Calculations on monoclinic iron nickel boride Fe$_3$NiB$_4$ in No. 6 ((010)-plane biaxial strain: +0.8%) with PET-OMat-S (machine-learned potential) yield a total energy per atom referenced to zero strain of 1.253 meV per atom and a ⟨σ$_∥$⟩ (tension positive) of 3.193 GPa.